## bixbyite indium oxide, Mo_In–Ga_In, charge +1, spin 1, on the In site with 6 O at a mean 2.18 Å and the In site with 6 O at a mean 2.19 Å, about C1 symmetry, nucleus: In with 6 O at 2.11 to 2.28 Å, 3.38 Å from the atom with the most spin
DFT-HSE06 results
quadrupole coupling eQVzz/h of ¹¹⁵In: -93.6 MHz
field-gradient asymmetry η: 0.82
net spin on the atom (in its Voronoi cell): 0.006 electrons
net s spin on the atom (in its PAW sphere): 0.005 electrons
net p spin on the atom (in its PAW sphere): 0.002 electrons

## α-cristobalite SiO2(101) with a trimethylsiloxy grafting density of 2.4 nm⁻² and 2.4 OH groups per nm², band of the antisymmetric deformation of CH3 bonded to Si (10 modes per cell) at the reacting site after the step O-H* + SiMe3(NMe2) → O-SiMe3* + HNMe2, cell covering 1.6 square nanometres
rev-vdW-DF2 results
remark: such values missed their lab check in r2SCAN+rVV10; one of several forms of this termination; the product may have lower forms
harmonic wavenumber (intensity-weighted mean): 1405 cm-1

## reconstructed a-Si3N4 surface with NH2 and NH groups, further modified with 1.7 HF per nm², recoil ejection of Si(NH2)2 from the surface, T = 0 K, supercell area 1.16 nm², outward normal recoil of the whole Si(NH2)2 species, with its Si atom 1.98 Å deeper than the topmost atom and 2 Si–N bonds to the surface
DFT-r2SCAN results
remark: not checked against measurements; a learned potential made the glass
frozen-atom removal energy (to take neutral Si(NH2)2 far away with every atom frozen): 8.83 eV

## HfZrO4 (HZO) in P-1, #2, Si_Hf, ordered phase of the alloy
DFT-r2SCAN results
remark: this charge state isn't settled
Bader charge of the Si atom (defect charge +4): 3.31 e

## transfer of H from adsorbed Mo((CH3)3CN)2Cl2 to the surface, giving Mo(CH3C(CH2)(CH3)N)((CH3)3CN)Cl2* and H*, on Mo(110) carrying 14.3 Zn per nm², 1.75 nm² of surface per periodic cell
r²SCAN+rVV10//rev-vdW-DF2 results
remark: the same calculation in rev-vdW-DF2 missed its lab check on clean surfaces' barriers
energy of the transition state relative to the gas-phase reactant: -0.24 eV

## Ni solute at the Σ7(321)[-111] STGB of fcc Cu, areal solute density 1/0.96 nm⁻²
DFT-r2SCAN results
remark: only its sign was checked against measurements
Rice-Wang change in the work of separation per solute atom (negative if embrittling) (solute at its most stable site on either fracture surface): -0.01 eV
change in the work of separation per area (solute at its most stable site on either fracture surface): 0.00 J/m²

## clean m-ZrO2(-111), Cl atom (in C2H6ClSi; bonded to Si, and to Zr of the surface) of reacted SiMe2Cl2 (split into C2H6ClSi (on O and Zr) and Cl (on Zr)), surface coverage 0.75 nm⁻²
HSE06 ΔSCF on r²SCAN+rVV10 geometries results
remark: not checked against measurements; other products may be lower
core-level Cl 2p3/2 binding-energy shift (relative to Cl bonded to Si in gaseous SiMe2Cl2): -0.75 eV

## W replacing Al at the coincidence heterointerface of Al3Sc(111) and the Ta-terminated (0001) face of WC-prototype TaN, solute replacing Al, d = 1.1 Å from the interface plane, solute density 1/0.87 nm⁻², coincidence cell 1:4, twist 0°, ε(TaN) = -1.6%, -1.6%
DFT-r2SCAN results
remark: not checked against measurements; an idealized interface, with no sites tried inside the TaN
segregation energy from a substitutional site in bulk Al3Sc (negative if bound): 0.03 eV

## antipolar orthorhombic (Pbca) HfO2 with La on 3.12% of the cation sites and P on 3.12% of the cation sites, stress-free, one quasi-random Hf30LaPO64 cell
r²SCAN+rVV10 results
effective coordination number of La: 6.8
mean bond length of La: 2.364 Å
effective coordination number of Hf: 6.7
mean bond length of Hf: 2.130 Å
effective coordination number of P: 3.9
mean bond length of P: 1.561 Å

## non-crystalline InGaZnO4 formed by cooling at 270 kelvin per picosecond, In atom (bonded to 6 O; 3.53 Å from the defect) (the lower in shift of 2 such) at an O vacancy with one H 2.7 Å away (charge -1; as H on metal; the missing O was bonded to 1 In, 1 Ga and 1 Zn; the metals nearest to the vacant site are In at 1.3 Å, Ga at 1.6 Å, Zn at 2.7 Å, In at 3.1 Å and Ga at 3.4 Å)
DFT-r2SCAN results
remark: not checked against measurements; a learned potential made the glass; metals trap two of the electrons, and in HSE06 such forms are almost never as stable as charge +1; without the cell's charged background, about 0.2 eV higher per unit of positive charge; with the core hole its sign may differ
initial-state In 1s binding-energy shift (relative to its element's mean in the defect-free film): 0.27 eV
initial-state In 1s binding-energy shift (relative to the same atom without the defect): -0.35 eV

## MgZnO2 in Pmc21, #26, Ag_i, ordered phase of the alloy
HSE06 + a hydrogenic model with r²SCAN's band mass results
remark: a lower state may be missing; less sure for a partly filled d or f shell; the host's gap may be too narrow; this method missed its lab check
transition level above valence band (+1/0): 3.78 eV
transition level below conduction band (+1/0): 0.08 eV

## hydroxyl-covered (0001) face of alpha-Al2O3 with 15.3 bridged OH groups/nm², band of the twist of CH2 bonded to two C (mixed with the wag of CH2 bonded to two C; C-C stretch of CH2 bonded to two C; the higher in wavenumber of 2 such; 2 modes per cell) at the reacting site after the step Ru(chd)(CO)3 → Ru(chd)(CO)2* + CO (chd = 1,3-cyclohexadiene), cell covering 1.4 square nanometres
r²SCAN+rVV10 results
remark: the product may have lower forms
share of the named motion in the band: 35 %

## the reaction Rh(cod)(Cp)* + O* → Rh(Cp)* + cyclo[CH(O)CH2CH2CHCHCH2CH2CH]* on Rh(111) precovered with 5.1 O per nm², 1.57 nm² cell, cod: 1,5-cyclooctadiene
rev-vdW-DF2 results
remark: this method missed its lab check on clean surfaces' barriers; the barrier may be too high, as the path starts above the reactants' lowest state; only an estimate, as no saddle converged
activation barrier from the separately adsorbed reactants: 3.09 eV

## wurtzite aluminum nitride in P63mc, #186, Si_Al–C_N, charge +1, spin 1/2, about Cs symmetry, nucleus: Al with 4 N at 1.88 to 1.94 Å, 2.95 Å from the atom with the most spin
PBEsol on HSE06 geometries results
remark: the sign means little, as η is near 1
quadrupole coupling eQVzz/h of ²⁷Al: 3.36 MHz

## second TS in the cleavage of the Si-N bond of Si(OH)3-NHSi(OH)3 by OH⁻ with N(CH3)4⁺ in water (cluster model of Si₃N₄), 3 further explicit waters, etchant at 1 mol/L, its parts already together, associative path; at this point: H transfer
ωB97M-V/SMD//B3LYP-D4 results
Si-N Wiberg bond order (bond to the leaving group): 0.48
intrinsic atomic orbital charge on the central Si: 1.83 e
intrinsic atomic orbital charge on the leaving N: -1.08 e

## H-covered Ge(110) with one adatom bound to each topmost Ge, etch step (*Ge)(*GeH)2Ge• + SF4(g) → (*Ge)(*GeH)2GeF + SF3(g) (the dangling bond taking F from SF4), computational cell spanning 1.36 nm² in the surface plane
HSE06-D3(BJ)//r²SCAN+rVV10 with a ωB97M-V cluster correction results
remark: not checked against measurements; a structure isn't fully relaxed
reaction energy (from the separated reactants to the separated products): -0.72 eV

## substitutional nitrogen impurity (N_O) in an amorphous oxide of Ga and Zn in the atomic ratio 1:1
DD-PBE0 results
remark: a learned potential made the glass; not checked against measurements, and a related check on crystals missed
standard deviation over sites of the reaction energy of filling the O vacancy (from ½N2, charge 0 when empty and -1 when filled, Fermi level at the conduction band minimum): 0.58 eV
standard deviation over sites of the reaction energy of filling the O vacancy (from ½N2, charge +2 when empty and -1 when filled, Fermi level at the conduction band minimum): 0.83 eV

## a-In–Ga–Zn–O with cation ratio In:Ga:Zn = 2:1:2, Ga atom (neighbours O at 1.83, 1.87 and 1.88 Å; H at 1.58 Å; nearest metal In at 3.04 Å; 1.58 Å from the defect) at an O vacancy holding one H (charge -1; as H on metal; the missing O was bonded to 1 Ga and 3 Zn; nearest metals Zn at 1.7 Å, Ga at 2.1 Å, Zn at 2.5 Å, Zn at 2.8 Å and In at 2.8 Å)
HSE06 ΔSCF on r²SCAN geometries results
remark: not checked against measurements; a learned potential made the glass; it may ionize in a larger cell; metals trap two of the electrons, and in HSE06 such forms are almost never as stable as charge +1; without the cell's charged background, about 0.2 eV higher per unit of positive charge
core-level Ga 2p binding-energy shift (relative to its element's mean in the defect-free film): -0.29 eV

## (010) 180° DW in polar Pca21-phase Hf0.806Ce0.194O2, tetragonal mode unchanged in sign across the wall, no offset between polar layers, one random occupation of a 216-site cell
r²SCAN+rVV10 results
mean bond length of Hf (inside a domain): 2.154 Å
mean bond length of Ce (inside a domain): 2.290 Å
mean bond length of Hf (at the wall): 2.154 Å
mean bond length of Ce (at the wall): 2.318 Å

## reaction NiCp(NO)* → Ni(cyclo[CCHCHCHCH])(NO)* + H* on Ni/Si-terminated NiSi(111) precovered with 2.6 Si per nm², 1.16 nm² of surface per periodic cell
rev-vdW-DF2 results
remark: this method missed its lab check on clean surfaces' barriers; an adsorbed state may be short-lived
activation barrier from the adsorbed reactant: 1.30 eV

## zinc-blende InP in F-43m, C on P's site next to C on P's site, in its lowest form at each charge
DFT-HSE06 results
lowest principal value of the elastic dipole (positive if it expands the crystal) (charge +2, Fermi level at the valence band top): -4.0 eV
middle principal value of the elastic dipole (positive if it expands the crystal) (charge +2, Fermi level at the valence band top): -0.8 eV
highest principal value of the elastic dipole (positive if it expands the crystal) (charge +2, Fermi level at the valence band top): 0.0 eV

## α-Ga2O3 (R-3c) with Zr on 6.25% of the Ga sites (2.6×10²¹ cm⁻³), periodic array of neutral dopants, at the undoped r2SCAN lattice, no spin-orbit coupling
TASK on r²SCAN geometries results
remark: not checked against measurements; dopant states pin the Fermi level, so the carrier count is an estimate
shift on doping of the lowest level into which the valence band edge splits: -0.276 eV
spectral weight of the lowest level into which the valence band edge splits: 8 %
shift on doping of the second-lowest level into which the valence band edge splits: -0.120 eV
spectral weight of the second-lowest level into which the valence band edge splits: 84 %

## reactant complex of the gas-phase abstraction Rh(EtCp)(chd) + CH3 → Rh(cyclo[C(CH2CH2)CHCHCHCH])(chd) + CH4, doublet; chd: 1,3-cyclohexadiene
PBE0-D3(BJ)//ωB97X-D3(BJ) results
remark: not checked against measurements
enthalpy at 298 K relative to the separated reactants: -5.7 kJ/mol

## gas-phase oxidative insertion of Rh(Me-amd)(CO)2 into HBr to form RhH(Me-amd)Br(CO)2, Me-amd: N,N'-dimethylacetamidinate
transition-state theory with Eckart tunneling on r²SCAN-D4//ωB97X-D3(BJ) results
remark: the same calculation in ωB97M-V missed its lab check on rates; may be far slower at low pressure
log10 of the rate constant in cm³ molecule⁻¹ s⁻¹ (100 °C, high-pressure limit): -15.7
log10 of the rate constant in cm³ molecule⁻¹ s⁻¹ (200 °C, high-pressure limit): -15.3
log10 of the rate constant in cm³ molecule⁻¹ s⁻¹ (300 °C, high-pressure limit): -15.0
log10 of the rate constant in cm³ molecule⁻¹ s⁻¹ (400 °C, high-pressure limit): -14.7